Q: What does r²SCAN give for MgHgZn2S4 (I-42m)?
A: The optical permittivity ε$_{opt}$ is 5.52, the vibrational part of the static dielectric constant is 4.37, the refractive index n is 2.35, the Δn is 0.018, the normal-incidence reflectance below the band gap is 0.162 and the optical polarizability is 25.0 Å³ per formula unit.

Task: estimate the r2SCAN+rVV10 and r2SCAN result for Ga$_2$InSb$_3$ (Cc).
Answer: ν of the strongest IR band 220 1/cm, absolute infrared intensity of the most intense band 142 km/mol, summed IR intensity ΣI_IR 660 km/mol and maximum polar LO phonon wavenumber 226 1/cm

Q: What does r²SCAN give for Ba$_2$SiN$_2$ (Cmce)?
A: The phonon band centre is 255 1/cm, the T$_D$ derived from the average phonon frequency is 490 K, the width of the widest forbidden frequency range between phonon bands is 259 1/cm, the zero-point energy is 47.5 meV per atom and the specific isochoric heat capacity c$_v$ at T = 298 K is 0.320 J/g·K.

Task: estimate the r²SCAN result for ordered Mg$_{0.25}$Cd$_{0.75}$O (P-43m).
Answer: vibrational free energy F$_{vib}$ at T = 50 K 54 meV per atom, vibrational free energy F$_{vib}$ at T = 100 K 50 meV per atom, vibrational free energy F$_{vib}$ at T = 200 K 36 meV per atom, vibrational free energy F$_{vib}$ at T = 298 K 14 meV per atom, vibrational free energy F$_{vib}$ at T = 600 K -92 meV per atom and vibrational free energy F$_{vib}$ at T = 1000 K -290 meV per atom